Calculated properties

cubic AlCo2Ru(110) surface [Fm-3m, cubic], thickness t = 4.1 Å by r2SCAN meta-GGA (remark: doubtful) -> surface formation energy 2.32 J/m²
CaLa2Pd [Pnma], (001) surface, 9.6 Å film by r²SCAN+rVV10+SOC -> DOS within ~0.2 eV of E_F 1.273 states/eV per atom
rhombohedral O9Te4 [R-3, rhombohedral], tellurium-site antimony (6-fold site), site fraction 1/8 by TM -> maximum site-projected spin moment 0.059 μ_B
CdSnWO6 [P42nm], (100) surface, 9.7 Å film by HSE06 hybrid DFT -> computed minimum vertical band gap 3.888 eV
hexagonal KPZn(11-20) surface [P6_3/mmc, hexagonal], thickness t = 10.1 Å by MACE-MPA-0 (machine-learned potential) -> surface formation energy 0.53 J/m²
monoclinic ordered Mg0.2Hg0.4Zn0.4Te [Cm, monoclinic], neutral zinc-on-mercury antisite (site 1 of 2), 30 atoms per supercell, pure elements as reference by DFT (PBEsol) -> formation energy -0.55 eV
tetragonal Co2Pt3(110) surface [I4/mmm, tetragonal], thickness t = 3.8 Å by r2SCAN meta-GGA (remark: doubtful: it includes the strain energy of another functional's geometry) -> surface formation energy 2.20 J/m²
orthorhombic Al2NbRh [Cmmm, orthorhombic] by HSE06 hybrid DFT -> volume per atom 14.8 Å3/atom
orthorhombic Bi2OS2 [Cmme, orthorhombic], sulfur-site antimony (4-fold site), site fraction 1/12 by HSE06+D3(BJ) (remark: doubtful: it includes the strain energy of another functional's geometry) -> substitution energy 2.37 eV
orthorhombic Al5LaNi2(010) surface [Immm, orthorhombic], thickness t = 14.0 Å by HSE12s+SOC -> vacuum work function 4.04 eV
orthorhombic AlIn3SbTe3 [Immm, orthorhombic] by DFT (PBEsol) -> formation energy per atom -0.21 eV atom⁻¹
ScHf2Zr4 [R-3m], (11-20) surface, 4.8 Å film by r2SCAN meta-GGA -> mean nearest-neighbor separation 2.983 Å, vertical distance between the film's topmost and bottommost nuclei 3.165 Å, shortest interatomic contact 2.932 Å
monoclinic La3NPSb [P2_1/m, monoclinic] by DFT (PBEsol) -> softest optical mode frequency at q = 0 (negative if unstable) 46.81 cm^-1
orthorhombic Nb5W3 [Cmmm, orthorhombic] by rVV10 -> DOS within ~0.4 eV of E_F 0.988 states/eV per atom
tetragonal Ba2GaPdRh [P4/nmm, tetragonal], neutral palladium-on-gallium antisite, simulation box of 30 atoms by DFT (PBEsol) -> DOS within ~0.4 eV of E_F 0.502 states/eV per atom
tetragonal CaO4S [I4_1/a, tetragonal], neutral calcium vacancy, simulation box of 24 atoms by mTASK -> net spin magnetisation per cell 2 μ_B, maximum site-projected spin moment 0.237 μ_B
tetragonal ordered HgSe0.5Te0.5 [P-4m2, tetragonal], selenium-site bromine, site fraction 1/8 by HSE06 hybrid DFT (remark: doubtful: it includes the strain energy of another functional's geometry) -> substitution energy 0.01 eV
monoclinic AgBi2IrO8 [P2/m, monoclinic], bismuth-site selenium, site fraction 1/4 by optB88-vdW -> DOS within ~0.4 eV of E_F 0.485 states/eV per atom
Ag2CrO2 [P-3m1], (10-10) surface, 10.1 Å film by r2SCAN meta-GGA -> total magnetic moment per atom 0.55 μB per atom
trigonal AgAlSe2(11-20) surface [P3m1, trigonal], thickness t = 5.6 Å by mTASK -> ionisation energy 5.65 eV
delta-AuSn, tin-site palladium, 12.5% Pd-doped by r2SCAN meta-GGA -> DOS within ~0.4 eV of E_F 0.375 states/eV per atom
zinc blende SZn, zinc-site arsenic, site fraction 1/27 by HLE16 -> computed widest gap in the density of states around E_F 1.913 eV, computed electronic gap between occupied and empty levels 0.000 eV; vs expt.: undoped SZn (cubic, F-43m): band gap = 3.68 eV (298 K)
tetragonal Cu2S4SnZn [I-4, tetragonal], zinc-site scandium, site fraction 1/4 by TPSS -> computed widest gap in the density of states around E_F 0.271 eV, computed electronic gap between occupied and empty levels 0.000 eV
tetragonal Co2FePt [P4/mmm, tetragonal], cobalt-site palladium, site fraction 1/16 by DFT (PBEsol) -> DOS within ~0.4 eV of E_F 1.031 states/eV per atom, spin polarization near E_F -37.22 %, net spin magnetisation per cell 49.72 μ_B, maximum site-projected spin moment 2.824 μ_B